Relaxed structures from a DFT study of interstitial H near the interface of HfO2/SiO2 on Si0.75Ge0.25(001) strained to Si

They can include metastable forms and reference structures, such as a clean host or a free molecule. Learned potentials proposed many of the starting structures, and made any amorphous part.

A periodic cell (Ge22H5Hf33O130Si100, charge -1), relaxed in HSE06:
290
Lattice="10.8885 0 0 0 10.8885 0 1.0626 -0.3853 38.1647" pbc="T T T"
O 2.849 2.755 0.081
O 8.319 8.13 0.129
Si 4.051 3.851 0.235
Si 9.482 9.263 0.211
Si 1.605 1.738 0.34
Si 2.006 7.061 0.3
Si 4.072 9.386 0.284
Si 7.211 6.981 0.41
Si 7.501 1.794 0.506
Si 9.137 3.557 0.501
Si 0.251 8.134 1.504
Ge 2.833 0.05 1.551
Si 8.518 0.042 1.641
Si 5.678 2.769 1.618
Si 3.073 5.502 1.638
Ge 5.59 8.178 1.635
Ge 8.306 5.385 1.738
Ge 0.07 2.748 1.768
Si 4.298 1.371 2.942
Ge 1.559 4.21 2.996
Si 9.816 6.785 2.959
Si 1.521 9.516 2.974
Ge 7.022 9.609 2.974
Si 6.916 4.087 3.137
Si 4.338 6.798 3.112
Si 9.769 1.285 3.177
Ge 8.41 8.152 4.342
Si 5.614 0.039 4.372
Ge 2.934 2.733 4.354
Si 8.348 2.71 4.421
Si 0.202 5.505 4.433
Si 2.914 8.195 4.366
Si 5.653 5.467 4.514
Si 0.261 10.837 4.47
Si 6.975 1.367 5.745
Si 1.566 6.853 5.748
Si 1.591 1.363 5.797
Si 4.259 4.102 5.78
Si 9.734 4.093 5.773
Si 7.05 6.824 5.816
Si 4.287 9.546 5.761
Si 9.742 9.514 5.77
Ge 8.353 0.001 7.124
Si 0.209 2.727 7.144
Ge 5.612 2.715 7.14
Ge 2.905 5.48 7.15
Si 5.666 8.194 7.144
Si 2.968 0.04 7.157
Si 8.413 5.468 7.167
Ge 11.07 8.145 7.168
Si 9.732 1.37 8.508
Si 1.537 4.102 8.53
Ge 6.997 4.118 8.537
Si 4.327 6.824 8.515
Si 7.006 9.533 8.548
Ge 1.57 9.571 8.536
Si 4.292 1.367 8.581
Si 9.723 6.796 8.597
Si 5.69 0.021 9.925
Si 11.019 0.001 9.892
Ge 8.363 2.697 9.942
Si 2.941 2.794 9.882
Si 11.101 5.439 9.937
Si 5.626 5.479 9.924
Ge 2.978 8.172 9.927
Si 8.355 8.188 9.93
Si 1.537 1.396 11.103
Si 4.304 4.117 11.33
Si 9.693 4.122 11.276
Si 1.585 6.804 11.29
Si 6.991 6.818 11.268
Si 9.716 9.52 11.342
Si 4.374 9.553 11.281
Si 7.011 1.322 11.387
Ge 2.925 0.093 12.474
Ge 11.054 2.668 12.528
Si 11.069 8.096 12.65
Si 5.656 2.733 12.712
Si 2.973 5.53 12.687
Ge 8.392 5.545 12.691
Ge 5.689 8.176 12.739
Si 8.352 -0.047 12.794
Si 1.591 9.57 13.819
Ge 1.473 4.159 13.885
Si 4.215 1.393 14.004
Si 9.753 1.337 14.053
Si 6.978 4.131 14.073
Si 9.556 7.096 14.127
Si 4.227 6.915 14.178
Ge 6.981 9.551 14.335
Si 10.772 5.375 15.134
Si 2.572 2.556 15.177
Si 0.53 0.174 15.261
Si 8.684 3.023 15.266
Si 3.227 8.798 15.295
Si 4.968 10.491 15.316
Si 5.834 5.726 15.421
O 1.555 1.379 15.682
O 9.754 4.181 15.729
O 7.086 6.657 15.893
Si 7.577 8.172 16.245
H 0.702 5.885 16.264
O 8.148 2.257 16.619
O 3.045 3.293 16.551
H 5.194 0.035 16.726
O 11.199 10.27 16.693
O 5.128 5.311 16.842
O 2.469 8.658 16.786
O 8.889 8.093 17.226
H 6.542 8.712 17.185
Si 1.281 9.369 17.641
Si 7.88 2.709 18.137
Si 2.589 3.376 18.088
O 6.467 3.497 18.152
O 1.075 3.98 18.23
O 10.062 5.924 18.206
Si 5.312 4.616 18.268
Si 9.817 7.508 18.395
O 11.239 8.27 18.384
O 9.236 3.475 18.632
O 2.669 1.903 18.724
O 3.821 4.199 18.782
Si 10.515 4.486 18.794
O 1.975 10.257 18.814
O 7.559 1.449 19.082
O 5.929 5.569 19.44
Si 2.064 0.748 19.644
O 9.069 7.727 19.855
O 0.56 1.25 20.034
O 6.697 10.062 20.139
Si 7.559 0.538 20.396
O 10.725 4.686 20.381
O 9.138 0.226 20.67
Si 6.375 5.176 20.945
O 2.928 0.58 21
Si 10.416 1.014 21.22
O 7.82 4.536 21.251
Si 9.208 7.969 21.437
Hf 6.01 8.771 21.431
O 5.272 4.154 21.591
O 6.368 6.638 21.668
O 7.058 1.224 21.767
O 3.242 5.76 21.834
O 10.329 8.955 21.87
Hf 9.713 4.445 21.976
O 10.047 2.394 22.07
O 4.168 8.221 22.065
O 7.839 8.521 22.225
O 2.841 3.149 22.32
Si 3.881 4.366 22.345
O 9.338 6.555 22.281
O 1.565 7.717 22.315
O 11.114 0.286 22.493
Si 3.02 7.188 22.538
O 5.451 10.228 22.724
Hf 3.121 1.038 22.899
O 11.273 4.79 23.315
Hf 0.723 9.243 23.317
O 2.627 9.964 23.444
Hf 7.566 6.604 23.489
Hf 6.581 0.839 23.654
O 4.879 1.906 23.715
O 1.601 1.823 23.899
O 3.841 4.586 24.004
O 6.462 4.979 23.995
Hf 10.449 1.543 24.106
O 8.849 4.843 24.124
O 8.412 1.963 24.161
O 3.346 7.198 24.211
O 5.879 7.578 24.229
Hf 1.846 3.829 24.339
Hf 4.462 9.181 24.279
O 11.465 7.825 24.833
Hf 10.42 6.029 24.877
O 8.718 7.422 24.947
O 10.653 10.611 24.896
O 6.229 10.144 25.043
Hf 7.5 3.587 25.179
Hf 5.038 5.895 25.157
O 3.721 0.315 25.253
O 11.006 3.051 25.425
O 1.37 5.477 25.615
O 6.568 1.664 25.67
Hf 4.531 2.167 25.854
O 2.717 3.003 26.059
O 5.584 3.989 26.107
Hf 2.158 7.305 26.173
O 3.712 8.759 26.185
O 6.697 6.253 26.497
O 3.75 6.007 26.674
O 8.618 9.753 26.677
O 9.79 5.988 26.762
Hf 6.838 -0.253 26.898
Hf 8.304 7.563 26.94
Hf 10.536 10.416 26.95
O 1.466 0.759 27.026
O 1.288 9.11 27.039
O 7.987 3.737 27.075
Hf 3.031 10.455 27.076
O 9.936 1.441 27.207
Hf 0.944 2.697 27.319
O 4.698 0.899 27.515
O 6.505 8.822 27.718
Hf 6.513 4.903 28.06
O 1.945 6.888 28.231
O 9.979 7.92 28.181
O 7.265 1.128 28.333
O 10.391 3.9 28.359
Hf 8.878 2.484 28.54
O 2.242 3.774 28.484
O 4.908 3.68 28.649
Hf 3.385 5.455 28.658
O 8.031 6.156 28.707
Hf 9.963 5.844 28.901
O 5.22 6.392 29.007
O 2.78 9.699 29.043
O 10.626 10.314 29.029
Hf 0.836 8.495 29.138
Hf 5.598 1.868 29.357
O 0.924 1.854 29.522
Hf 5.771 8.328 29.547
O 7.301 3.446 29.57
O 5.412 10.479 29.814
O 3.733 1.496 30.057
O 11.069 6.919 30.27
O 9.27 1.852 30.428
Hf 2.36 2.957 30.362
O 2.895 5.092 30.539
O 7.383 8.205 30.529
Hf 10.896 0.469 30.743
Hf 3.617 10.357 30.688
O 9.547 4.628 30.911
O 0.9 9.34 31.045
O 4.422 8.472 31.058
O 5.857 2.479 31.403
Hf 7.932 3.222 31.559
O 1.95 0.826 31.759
O 1.067 3.666 31.824
Si 10.586 4.474 32.126
Si 7.719 8.391 32.095
O 3.513 3.369 32.221
O 7.077 4.906 32.238
O 9.176 7.826 32.35
Hf 11.165 7.845 32.303
O 9.884 0.082 32.437
O 2.403 7.195 32.417
O 7.474 9.933 32.479
Hf 2.519 5.169 32.619
Si 4.833 2.58 32.671
O 7.817 1.686 32.788
O 11.245 5.791 32.772
O 6.514 7.572 32.908
O 3.217 9.822 32.86
O 4.254 1.099 33.029
Si 8.416 0.229 33.087
Si 2.746 0.455 33.15
O 4.739 5.936 33.099
Hf 4.061 7.934 33.122
O 9.774 3.565 33.231
Si 6.386 5.923 33.248
O 5.433 3.291 34.007
O 11.188 8.699 34.09
O 1.922 0.766 34.462
O 2.45 5.186 34.576
O 8.266 0.046 34.706
O 7.195 5.827 34.657
Si 9.987 3.411 34.894
O 3.425 7.592 34.972
O 11.514 2.863 35.225
O 8.797 2.476 35.415
O 9.632 4.887 35.428
O 9.269 7.441 35.396
O 3.489 2.511 35.479
Si 5.114 2.769 35.538
Si 10.761 8.119 35.526
Si 1.959 1.935 35.596
Si 8.492 6.041 35.624
Si 2.449 6.433 35.602
Si 7.809 1.218 35.72
O 6.199 1.543 35.656
O 11.831 6.961 35.869
O 5.446 3.758 36.787
O 10.819 9.186 36.774
O 1.871 1.238 37.048
O 2.849 5.861 37.067
O 7.871 5.975 37.116
O 8.12 0.761 37.222
H 5.785 9.573 37.24
H 10.681 3.594 37.337
O 4.019 7.908 37.969

A periodic cell (Ge44H9Hf66O260Si200, charge +1), relaxed in HSE06:
579
Lattice="10.8885 10.8885 0 -10.8885 10.8885 0 1.0626 -0.3853 38.1647" pbc="T T T"
O -8.053 13.654 0.105
O 2.835 13.654 0.105
O -2.579 8.139 0.153
Si -1.418 9.273 0.206
Si -6.851 14.75 0.231
Si 4.037 14.751 0.231
O -2.58 19.027 0.154
Si -1.418 20.161 0.208
Si 1.589 1.748 0.334
Si 1.992 7.067 0.294
Si -6.83 9.396 0.28
Si 4.061 9.396 0.284
Si 1.589 12.637 0.334
Si 1.99 17.954 0.293
Si -3.689 6.987 0.405
Si -3.689 17.875 0.407
Si -1.762 3.57 0.498
Si -3.4 12.693 0.499
Si 7.487 12.692 0.501
Si -1.761 14.459 0.496
Si 0.24 8.145 1.504
Ge -8.07 10.948 1.548
Ge 2.818 10.949 1.55
Si 0.239 19.032 1.506
Si 3.055 5.508 1.639
Ge -5.311 8.188 1.628
Ge 5.578 8.187 1.633
Si -2.387 10.941 1.637
Si 8.501 10.94 1.641
Si -5.221 13.668 1.619
Si 5.666 13.669 1.62
Si 3.054 16.397 1.639
Ge -2.594 5.391 1.739
Ge -2.593 16.279 1.74
Ge 0.054 2.76 1.766
Ge 0.053 13.649 1.765
Si -6.602 12.265 2.933
Si 4.285 12.266 2.936
Ge 1.54 4.22 2.994
Si -1.085 6.792 2.953
Si -9.382 9.53 2.97
Si 1.506 9.531 2.971
Ge -3.887 9.622 2.965
Ge 7.003 9.62 2.971
Ge 1.539 15.109 2.993
Si -1.084 17.679 2.954
Si -3.988 4.103 3.137
Si -6.567 6.811 3.103
Si 4.322 6.809 3.105
Si -3.988 14.989 3.136
Si -1.134 1.297 3.173
Si -1.135 12.185 3.171
Ge -2.498 8.164 4.332
Ge -7.968 13.628 4.345
Ge 2.917 13.629 4.347
Ge -2.495 19.048 4.337
Si -2.556 2.723 4.419
Si 0.184 5.513 4.432
Si -7.99 8.207 4.363
Si 2.897 8.206 4.363
Si -5.291 10.936 4.37
Si 5.597 10.937 4.373
Si -2.557 13.608 4.42
Si 0.183 16.4 4.434
Si -5.255 5.484 4.511
Si 5.634 5.479 4.512
Si -10.641 10.85 4.468
Si 0.244 10.85 4.468
Si 1.55 6.861 5.742
Si -3.928 12.262 5.741
Si 6.96 12.267 5.741
Si 1.552 17.749 5.741
Si 1.577 1.376 5.793
Si -1.172 4.105 5.771
Si 4.242 4.109 5.773
Si -3.863 6.846 5.81
Si 7.028 6.836 5.813
Si -1.166 9.524 5.759
Si 9.729 9.522 5.76
Si -6.618 9.557 5.758
Si 4.266 9.556 5.758
Si 1.571 12.266 5.793
Si -1.172 14.989 5.771
Si 4.239 15.003 5.771
Si 0.198 2.743 7.144
Ge 2.886 5.483 7.146
Si 5.639 8.201 7.15
Ge -2.551 10.896 7.123
Ge 8.343 10.899 7.117
Ge -5.294 13.608 7.133
Ge 5.595 13.618 7.13
Si -2.497 5.49 7.154
Si -5.247 8.207 7.156
Ge 0.158 8.152 7.156
Si -7.935 10.94 7.156
Si 2.944 10.938 7.154
Si 0.191 13.629 7.152
Si -2.498 16.364 7.162
Ge 2.888 16.377 7.15
Ge 0.169 19.044 7.159
Si -1.165 1.379 8.498
Ge -3.917 4.149 8.514
Si 1.524 4.113 8.538
Si -6.589 6.829 8.526
Si 4.3 6.821 8.52
Si 6.989 9.546 8.537
Ge -9.331 9.576 8.527
Ge 1.536 9.582 8.521
Si -1.173 12.265 8.508
Ge -3.908 15.008 8.526
Si 1.522 15.003 8.537
Si -1.185 6.807 8.588
Si -3.899 9.547 8.553
Si -6.611 12.266 8.579
Si 4.268 12.272 8.566
Si -1.177 17.69 8.581
Ge -2.537 2.736 9.902
Si 2.928 2.801 9.89
Si -5.28 5.487 9.932
Si 0.186 5.452 9.938
Si 5.604 5.463 9.921
Ge -7.938 8.185 9.944
Si -2.55 8.192 9.931
Ge 2.924 8.17 9.918
Si 8.343 8.194 9.912
Si -5.215 10.926 9.931
Si 0.117 10.899 9.897
Si 5.67 10.927 9.905
Si 11.028 10.909 9.884
Ge -2.551 13.589 9.941
Si 2.925 13.691 9.888
Si 0.19 16.344 9.943
Si 1.537 1.402 11.119
Si 1.521 12.295 11.108
Si 6.979 6.817 11.235
Si 4.321 9.577 11.233
Si -1.205 4.121 11.274
Si 4.286 4.12 11.349
Si -3.925 6.84 11.272
Si 1.533 6.814 11.314
Si 9.689 9.549 11.307
Si -6.526 9.562 11.281
Si -1.222 9.555 11.339
Si 6.969 12.29 11.329
Si -1.2 15.002 11.27
Si 4.281 15.021 11.338
Si 1.546 17.705 11.316
Si -3.908 12.242 11.399
Ge 0.152 2.66 12.532
Ge -7.943 11.002 12.493
Ge 2.913 10.992 12.482
Ge 0.149 13.547 12.54
Ge -2.581 5.481 12.677
Si 2.937 5.532 12.69
Ge 5.591 8.119 12.655
Ge -5.216 8.195 12.748
Si 0.17 8.182 12.664
Si 8.369 10.961 12.688
Si 5.641 13.648 12.738
Ge -2.589 16.354 12.672
Si 2.96 16.44 12.7
Si 0.203 19.1 12.665
Si -2.575 10.869 12.797
Si -5.255 13.633 12.764
Ge 1.537 4.072 13.884
Si -9.246 9.604 13.87
Si 1.597 9.6 13.857
Ge 1.547 14.971 13.868
Ge 6.77 9.753 14.01
Si 4.229 12.261 14.017
Si -1.135 17.713 14.02
Si -1.176 6.852 14.063
Si -6.626 12.225 14.069
Si -1.144 12.211 14.06
Si 9.761 12.215 14.071
Si 6.963 14.999 14.147
Si -6.664 6.918 14.186
Si 4.185 6.911 14.182
Si -3.926 15.003 14.162
Ge -3.867 9.523 14.349
Si 2.615 2.499 15.234
Si -0.006 5.216 15.218
H 7.893 9.131 15.237
Si 2.605 13.403 15.229
Si 0.012 16.089 15.222
Si 0.538 0.166 15.302
Si -2.209 2.972 15.314
Si -7.635 8.775 15.345
Si 3.2 8.776 15.334
Si 0.519 11.07 15.299
Si -2.202 13.856 15.321
Si 5.821 5.789 15.434
Si -5.845 10.429 15.387
Si 4.944 10.473 15.371
Si -5.063 5.755 15.454
Si -2.653 7.827 15.632
O 1.534 1.382 15.741
O 1.545 12.268 15.721
Si -2.506 18.572 15.709
O -1.107 4.107 15.771
O 6.997 6.884 15.794
O -1.111 15.008 15.778
O -3.842 6.747 15.881
H 0.756 5.824 16.327
H 0.754 16.719 16.332
O 3.054 3.301 16.571
O 8.155 13.081 16.647
O 3.066 14.163 16.579
O 0.291 10.251 16.703
H 5.384 10.868 16.736
O -2.722 13.082 16.659
O 0.295 21.107 16.697
O 2.454 8.655 16.811
H -5.609 10.859 16.794
O 2.477 19.539 16.814
O 5.167 5.449 16.879
O 5.125 16.266 16.872
O -2.002 8.058 17.121
O -1.94 18.831 17.193
Si 1.257 9.363 17.681
Si 1.293 20.257 17.682
O -4.395 14.453 18.036
Si 2.596 3.395 18.12
Si 2.613 14.228 18.131
O 6.484 14.417 18.066
O 1.077 3.997 18.229
O -0.858 5.903 18.166
Si -3.024 13.599 18.165
Si 7.87 13.588 18.16
O 1.091 14.814 18.248
O -0.757 16.761 18.226
Si 5.336 4.664 18.277
Si 5.327 15.52 18.284
Si -1.112 7.489 18.364
O 0.317 8.243 18.36
Si -1.019 18.333 18.448
O 0.374 19.141 18.408
O -1.649 3.454 18.624
O -1.648 14.339 18.64
O 2.7 12.749 18.741
O 3.841 4.237 18.76
Si -0.384 4.484 18.811
O 1.948 10.249 18.838
O -8.907 10.293 18.808
O -8.205 12.817 18.757
O 3.843 15.072 18.788
Si -0.348 15.317 18.852
O -3.446 12.394 19.126
O 7.481 12.359 19.108
O -4.94 5.561 19.45
O 5.963 5.572 19.458
Si 2.067 11.623 19.696
Si -8.815 11.658 19.684
O -1.879 7.74 19.792
O -1.828 18.594 19.839
O 0.566 1.261 20.048
O -4.222 10.07 20.133
O 6.683 10.051 20.135
O 0.571 12.152 20.062
O -0.175 4.709 20.38
Si -3.358 11.429 20.41
Si 7.543 11.416 20.41
O -0.143 15.537 20.42
O -1.76 11.148 20.584
O 9.137 11.133 20.607
Si -4.507 5.181 20.969
O 2.929 11.441 21.037
O -7.954 11.463 21.025
Si -4.5 16.071 20.978
Si -0.491 1.022 21.221
O -3.068 4.519 21.24
Si -0.501 11.907 21.223
O -3.06 15.414 21.247
Si -1.695 7.978 21.39
Si -1.681 18.859 21.436
Hf -4.893 8.792 21.462
Hf 6.001 8.787 21.473
O -5.612 15.047 21.595
O 5.272 15.05 21.598
O -4.508 6.654 21.664
O 6.385 6.652 21.678
O 3.247 5.754 21.832
O -0.528 8.932 21.767
O -3.811 12.084 21.804
O 7.073 12.081 21.793
O 3.237 16.641 21.836
O -0.531 19.834 21.803
Hf -1.182 4.453 21.996
O -6.735 8.217 22.031
O 4.155 8.218 22.034
Hf -1.184 15.326 22.023
O -0.856 2.403 22.059
O -0.866 13.281 22.074
O -1.578 6.563 22.23
O 7.854 8.545 22.226
O -3.037 8.554 22.205
O 2.855 3.141 22.328
O 1.559 7.699 22.309
O 2.855 14.024 22.336
O -1.562 17.446 22.271
O 1.558 18.594 22.316
Si 3.886 4.365 22.358
Si 3.881 15.252 22.36
O 0.17 0.276 22.497
Si 3.018 7.184 22.533
O 0.145 11.15 22.5
Si 3.016 18.074 22.534
O -5.476 10.252 22.742
O 5.413 10.251 22.743
Hf -7.749 11.922 22.941
Hf 3.138 11.915 22.95
O 0.387 4.798 23.312
Hf 0.698 9.223 23.292
O 0.386 15.681 23.325
Hf 0.709 20.123 23.309
O 2.594 9.947 23.449
O -8.284 9.955 23.446
Hf -3.314 6.631 23.493
Hf -3.316 17.514 23.513
Hf -4.31 11.727 23.694
Hf 6.582 11.728 23.69
O -5.997 12.818 23.738
O 4.895 12.818 23.738
O 1.588 1.817 23.886
O 1.581 12.698 23.883
O 3.837 4.595 24.011
O -4.42 5.004 23.987
O 3.837 15.483 24.014
O -4.423 15.886 23.992
Hf -0.45 1.539 24.116
O -2.036 4.857 24.105
Hf -0.454 12.417 24.124
O -2.038 15.739 24.125
O 3.349 7.207 24.205
O -5.01 7.603 24.208
O 5.876 7.601 24.216
O -2.485 12.862 24.174
O 8.406 12.866 24.163
O 3.351 18.097 24.206
Hf 1.842 3.826 24.341
Hf -6.444 9.189 24.296
Hf 4.441 9.189 24.297
Hf 1.842 14.708 24.347
O 0.572 7.818 24.821
O 0.576 18.71 24.83
Hf -0.467 6.024 24.895
O -2.161 7.432 24.947
O -0.249 10.596 24.9
O 10.643 10.607 24.898
Hf -0.465 16.915 24.901
O -2.16 18.322 24.958
O -4.67 10.147 25.059
O 6.218 10.149 25.058
Hf 5.035 5.907 25.158
O -7.178 11.213 25.233
O 3.709 11.213 25.225
Hf -3.397 14.484 25.188
Hf 7.496 14.489 25.179
Hf 5.039 16.799 25.153
O 0.113 3.059 25.421
O 0.116 13.94 25.426
O 1.373 5.476 25.62
O 1.375 16.364 25.624
O -4.32 12.556 25.695
O 6.576 12.558 25.69
Hf -6.358 13.068 25.874
Hf 4.538 13.069 25.872
O 2.71 3.002 26.056
O 2.714 13.883 26.057
O -5.311 14.887 26.099
O 5.583 14.888 26.091
Hf 2.152 7.309 26.175
O -7.182 8.768 26.192
O 3.705 8.767 26.191
Hf 2.156 18.196 26.179
O -4.193 6.259 26.49
O 6.697 6.256 26.491
O 3.749 6.019 26.673
O -2.284 9.757 26.685
O 8.608 9.759 26.686
O 3.754 16.906 26.672
O -1.104 5.987 26.77
O -1.101 16.875 26.776
Hf -2.59 7.571 26.947
Hf -4.066 10.633 26.923
Hf 6.826 10.634 26.92
O 1.456 0.766 27.021
Hf 8.299 7.572 26.956
O 1.278 9.11 27.035
Hf -0.366 10.415 26.956
Hf 10.526 10.421 26.955
O 1.453 11.65 27.02
O 1.278 20 27.038
O -2.905 3.745 27.072
Hf -7.873 10.462 27.079
Hf 3.015 10.462 27.075
O -2.908 14.632 27.08
O -0.961 1.449 27.204
O -0.964 12.332 27.206
Hf 0.934 2.703 27.324
Hf 0.933 13.587 27.328
O -6.201 11.779 27.514
O 4.691 11.775 27.508
O -4.387 8.811 27.726
O 6.505 8.812 27.725
Hf -4.38 4.909 28.059
Hf -4.381 15.798 28.066
O 1.937 6.89 28.23
O -0.915 7.925 28.182
O 1.942 17.78 28.232
O -0.917 18.811 28.19
O -3.631 12.016 28.349
O 7.258 12.018 28.346
O -0.505 3.904 28.364
O -0.506 14.789 28.367
O 2.239 3.774 28.483
Hf -2.019 13.374 28.546
Hf 8.87 13.377 28.543
O 2.239 14.661 28.483
O -5.984 14.561 28.635
O 4.906 14.557 28.626
Hf 3.375 5.458 28.657
O -2.866 6.165 28.707
Hf 3.377 16.345 28.656
O -2.867 17.053 28.712
Hf -0.934 5.848 28.91
Hf -0.934 16.733 28.914
O -5.673 6.385 29.01
O 5.213 6.388 29.009
O -8.121 9.708 29.039
O 2.768 9.708 29.035
O -0.27 10.317 29.033
O 10.619 10.318 29.031
Hf 0.829 8.5 29.139
Hf 0.829 19.388 29.14
Hf -5.297 12.761 29.366
Hf 5.593 12.761 29.364
O 0.916 1.857 29.521
O 0.917 12.744 29.52
Hf -5.123 8.322 29.555
Hf 5.765 8.325 29.554
O -3.594 14.342 29.574
O 7.294 14.344 29.57
O -5.487 10.472 29.81
O 5.4 10.474 29.809
O -7.161 12.387 30.063
O 3.728 12.387 30.059
O 0.172 6.927 30.275
O 0.176 17.812 30.276
Hf 2.351 2.958 30.365
O -1.625 12.748 30.434
O 9.262 12.749 30.431
Hf 2.351 13.846 30.366
O 2.888 5.095 30.539
O -3.511 8.206 30.537
O 7.376 8.208 30.537
O 2.892 15.981 30.538
Hf -7.28 10.357 30.686
Hf 3.606 10.357 30.684
Hf 0 11.361 30.746
Hf 10.888 11.362 30.745
O -1.35 4.637 30.914
O -1.35 15.526 30.916
O 0.901 9.347 31.046
O 0.895 20.235 31.047
O -6.478 8.471 31.059
O 4.409 8.473 31.058
O -5.037 13.371 31.408
O 5.851 13.373 31.405
Hf -2.964 14.116 31.563
Hf 7.925 14.117 31.56
O 1.942 0.834 31.762
O 1.059 3.674 31.826
O 1.944 11.724 31.761
O 1.059 14.563 31.825
Si -0.309 4.483 32.128
Si -3.177 8.397 32.102
Si 7.711 8.398 32.102
Si -0.309 15.371 32.13
O 3.506 3.376 32.223
O -3.819 4.911 32.244
O 3.505 14.263 32.224
O -3.819 15.799 32.245
Hf 0.269 7.852 32.302
Hf 0.268 18.74 32.303
O 2.395 7.202 32.422
O -1.719 7.834 32.362
O -1.012 10.973 32.44
O 9.876 10.976 32.44
O 2.395 18.09 32.422
O -1.72 18.721 32.361
O -3.425 9.94 32.486
O 7.464 9.94 32.486
Hf 2.513 5.176 32.618
Hf 2.513 16.064 32.617
Si -6.064 13.476 32.673
Si 4.826 13.476 32.673
O 0.35 5.799 32.776
O -3.077 12.583 32.799
O 7.81 12.584 32.797
O 0.35 16.686 32.778
O -4.384 7.579 32.915
O 6.503 7.579 32.915
O -7.677 9.829 32.862
O 3.212 9.83 32.861
O -6.642 11.997 33.043
O 4.249 11.997 33.042
O 4.728 5.942 33.104
Hf -6.835 7.942 33.123
Hf 4.054 7.942 33.122
Si -2.479 11.123 33.089
Si 8.408 11.125 33.088
O 4.729 16.83 33.104
O -1.12 3.573 33.236
Si -4.512 5.93 33.249
Si 6.375 5.93 33.25
Si -8.149 11.351 33.151
Si 2.742 11.352 33.15
O -1.12 14.461 33.237
O -5.466 14.19 34.011
O 5.424 14.19 34.011
O 0.296 8.704 34.095
O 0.295 19.592 34.096
O 1.915 0.773 34.465
O 1.916 11.663 34.464
O 2.436 5.19 34.579
O 2.436 16.077 34.579
O -3.704 5.832 34.663
O -2.628 10.941 34.712
O 8.26 10.943 34.712
O -3.706 16.722 34.664
Si -0.911 3.419 34.893
Si -0.911 14.307 34.894
O 3.417 7.599 34.979
O 3.417 18.486 34.98
O 0.614 2.871 35.239
O 0.614 13.759 35.24
O -1.264 4.893 35.437
O -1.628 7.449 35.41
O -2.097 13.373 35.43
O 8.792 13.374 35.431
O -1.266 15.781 35.437
O -1.629 18.337 35.411
O 3.48 2.519 35.496
Si -0.134 8.124 35.525
O 3.48 13.408 35.496
Si -5.785 13.665 35.535
Si 5.104 13.666 35.535
Si -0.135 19.011 35.526
Si 1.949 1.943 35.593
Si -2.405 6.046 35.62
Si 2.439 6.44 35.597
Si 1.949 12.832 35.593
Si -2.406 16.935 35.622
Si 2.438 17.327 35.597
Si -3.089 12.115 35.717
Si 7.8 12.116 35.718
O -4.699 12.442 35.665
O 6.19 12.443 35.666
O 0.935 6.971 35.887
O 0.935 17.859 35.887
O -0.083 9.194 36.779
O -5.455 14.654 36.793
O 5.433 14.654 36.793
O -0.082 20.081 36.78
O 1.859 1.246 37.052
O 2.84 5.867 37.07
O -3.025 5.981 37.119
O 1.86 12.134 37.051
O 2.838 16.753 37.069
O -3.026 16.87 37.121
H -5.12 9.586 37.238
H 5.772 9.587 37.243
O -2.787 11.656 37.227
O 8.103 11.657 37.227
H -0.205 3.627 37.347
H -0.203 14.518 37.347
O -6.884 7.916 37.981
O 4.008 7.917 37.982
